Simulation summary

* BaPd2Ge2 (space group I4/mmm): DFT-PBE net moment 0.00 μB/atom
* Te4S (space group P3221): DFT (r2SCAN) calculated band gap 0.92 eV
* LaTeCl (space group P4/nmm): r2SCAN+rVV10 net moment 0.00 μB/atom
* LiRh2B2 (space group I41/amd): DFT (r2SCAN) energy of formation -0.27 eV/atom
* chalcopyrite CuInS2 (space group I-42d): DFT (r2SCAN) least direct gap in r2SCAN, from whose bands the model starts 0.40 eV; vs experiment: band gap = 1.53 eV (chalcopyrite)
* RbF3 (space group R-3m): DFT (r2SCAN) energy of formation -1.56 eV/atom
* ordered CuI0.5Br0.5 (space group P-4m2), temperature: 300, carriers: holes, doping: 19: AMSET in r2SCAN with spin-orbit coupling mobility of holes at 300 K by AMSET 13 cm²/(V s), Seebeck coefficient with 10¹⁹ holes per cm³ at 300 K by AMSET 364 μV/K, peak power factor with holes at 300 K by AMSET 14.6 μW/(cm K²)
* NaBiNb2O7 (space group P212121): hybrid DFT (HSE06) volume 14.6 Å³/atom